Simulation summary

We ran harmonic transition-state theory on rev-vdW-DF2 on chd* → cyclo[CH2CHCHCHCHCH]* + H* on Ir(111) at a PF3 precoverage of 2.9 nm⁻² (1.03 nm² cell, chd: 1,3-cyclohexadiene) (remark: this method missed its lab check on clean surfaces' barriers; may be too fast, as any rise to the separated fragments isn't counted) and found that its log10 of the forward rate constant in s⁻¹ (200 °C) is 7.8, its log10 of the forward rate constant in s⁻¹ (300 °C) is 8.7 and its log10 of the forward rate constant in s⁻¹ (400 °C) is 9.4. When the reaction CH3OH* → CH3O* + H* on Rh(211) precovered with 1.7 (EtCp) per nm² (1.78 nm² cell) is calculated with harmonic transition-state theory on RPBE//rev-vdW-DF2, the log10 of the forward rate constant in s⁻¹ (200 °C) is 7.1, the log10 of the forward rate constant in s⁻¹ (300 °C) is 8.1, the log10 of the forward rate constant in s⁻¹ (400 °C) is 8.8 and the log10 of the backward rate constant in s⁻¹ (300 °C, per site at unit coverages) is 4.2. When RuO4(ads) → RuO3(ads) + O(ads) on Ru(0001) at a CH3 precoverage of 5.9 nm⁻² (1.02 nm² cell) is calculated with harmonic transition-state theory on RPBE//rev-vdW-DF2 (remark: an adsorbed state may be short-lived; it may split as it lands; may be too fast, as any rise to the separated fragments isn't counted), the log10 of the forward rate constant in s⁻¹ (200 °C) is 13.0, the log10 of the forward rate constant in s⁻¹ (300 °C) is 13.1 and the log10 of the forward rate constant in s⁻¹ (400 °C) is 13.1.